crystal, system, method, remark, result
glassy InGaZnO4, "O atom (bonded to 1 In and 3 Zn; 3.41 Å from the defect) at an O vacancy (charge 0; the missing O was bonded to 2 In, 1 Ga and 1 Zn; nearest metals In at 1.8 Å, Zn at 1.9 Å, Ga at 2.2 Å, In at 2.7 Å and Zn at 3.2 Å)", LAK on r2SCAN geometries, such values missed their lab check; a learned potential made the glass, ¹⁷O quadrupole coupling C_Q (eQV_zz/h) 3.36 MHz
perovskite phase of CaZrO3, "biaxially strained (111) film, ε = -2%, space group P21/c, pseudo-cubic frame with a ≤ b ≤ c", PBEsol on r2SCAN+rVV10 geometries, this method missed its lab check, optical relative permittivity parallel to a 4.62; b-axis optical permittivity 4.72; ε^∞_cc 4.72
AlN, "substitutional Si impurity at the Al site (SiAl), charge 0, spin 1/2, about Cs symmetry, nucleus: N with 1 Si at 1.80 Å and 3 Al at 1.90 to 1.94 Å, 1.8 Å from the atom with the most spin, mean of 2 alike", r2SCAN on HSE06 geometries, this charge is never the stable one; in a test radical the isotropic part was over 25% off the all-electron value, isotropic hyperfine parameter A_iso of ¹⁴N 49.9 MHz; ¹⁴N dipolar HFCC A_dip (A∥ = A_iso + 2A_dip) 2.37 MHz
gas-phase dissociative ionization e⁻ + ZnMe(NHtBu) → Zn(NHtBu)⁺ + CH3 + 2 e⁻, -, r2SCAN-D4//ωB97X-D3(BJ), not checked against measurements, 0 K thermochemical limit for the reaction 10.40 eV